HSE06 ΔSCF on r2SCAN+rVV10 geometries gives a C atom (bonded to H, 2 C and Ru; one of 10 alike) of intact adsorbed RuCp2 on amorphous HfO<sub>2</sub> surface with F at an areal density of 6.7 atoms/nm² (coverage 0.84 per nm²) (remark: not checked against measurements; one small patch, and a learned potential made the glass; the surface is metastable, as it has a lower form) a core-level C 1s binding-energy shift (relative to C bonded to H, 2 C and Ru in gaseous RuCp2) of 0.44 eV. r2SCAN ΔSCF on r2SCAN+rVV10 geometries gives a C atom (in C4H10Ga; bonded to 3 H and C; one of 2 alike) of the adsorbed product of the step O-H* + GaEt3 → O-GaEt2* + C2H6 on surface-hydroxylated (0001) α-Al<sub>2</sub>O<sub>3</sub> (areal density of bridging OH = 15.3 nm⁻²) (coverage 0.73 per nm²) (remark: not checked against measurements; the product may have lower forms) a C 1s CLS (zero at C attached to 3 H and C in gas-phase Et3Ga) of -1.22 eV and an initial-state part of the C 1s shift (relative to C bonded to 3 H and C in gaseous GaEt3) of -0.40 eV. r2SCAN ΔSCF on r2SCAN+rVV10 geometries gives a C atom (in C6H5S; bonded to H and 2 C, and to Ru of the surface; C-C 1.44 Å, C-surface Ru 2.18 Å; one of 2 alike) of reacted PhSH (split into C6H5S (on Ru) and H (on Ru)) on clean Ru(0001) surface (coverage 0.99 per nm²) (remark: not checked against measurements; other products may be lower) a core-level C 1s binding-energy shift (relative to C bonded to H and 2 C in gaseous PhSH, C-C 1.39 Å, the higher in binding energy of 2 such, after adding the adsorbate-free surface's work function) of -1.12 eV, an initial-state part of the C 1s shift (relative to C bonded to H and 2 C in gaseous PhSH, C-C 1.39 Å, the higher in binding energy of 2 such, after adding the adsorbate-free surface's work function) of 1.59 eV and a final-state (screening) part of the C 1s shift (relative to C bonded to H and 2 C in gaseous PhSH, C-C 1.39 Å, the higher in binding energy of 2 such, after adding the adsorbate-free surface's work function) of -2.71 eV. r2SCAN ΔSCF on r2SCAN+rVV10 geometries gives a C atom (in C3H8O3V; bonded to 3 H and C; one of 2 alike) of the adsorbed product of the step O-VO(OiPr)2* + H2O → O-VO(OH)(OiPr)* + iPrOH (earlier: VO(OiPr)3 binds at O-H and loses OiPr as iPrOH) on (101) face of alpha-cristobalite SiO<sub>2</sub> carrying 4.9 hydroxyls per square nanometre as single silanols (coverage 0.61 per nm²) (remark: not checked against measurements; the product may have lower forms) a core-level C 1s binding-energy shift (relative to C bonded to 3 H and C in gaseous VO(OiPr)3) of -0.19 eV, an initial-state part of the C 1s shift (relative to C bonded to 3 H and C in gaseous VO(OiPr)3) of 0.44 eV and a final-state (screening) part of the C 1s shift (relative to C bonded to 3 H and C in gaseous VO(OiPr)3) of -0.63 eV. PBEsol ΔSCF on HSE06 geometries gives a C atom (bonded to 4 Si at 1.81 to 1.91 Å; bonded to the added Si; 2.3 Å into the 4H-SiC from the interface) at Si on C's site (charge +2; 2.6 Å into the 4H-SiC from the interface) in a stack of 4H-SiC(11-20) with an overlayer of SiO<sub>2</sub> (remark: atoms' shifts narrowly missed their lab check; one small model of the interface; includes a wider rearrangement of the stack; atoms move off their sites; not converged with the cell's size) a change in the same atom's C 1s binding energy on introducing the defect of 0.69 eV and a C 1s initial-state shift referenced to the same atom without the defect of 0.85 eV. HSE06 ΔSCF on r2SCAN+rVV10 geometries gives a C atom (bonded to 2 H, C and Ga; one of 3 alike) of intact adsorbed GaEt3 on β-Si<sub>3</sub>N<sub>4</sub> (0001) with surface densities of 6.0 nm⁻² for OH and 6.0 nm⁻² for NH (coverage 0.67 per nm²) (remark: not checked against measurements; the surface is metastable, as it has a lower form) a C 1s CLS relative to C bonded to 2 H, C and Ga in gas-phase TEGa of -0.89 eV.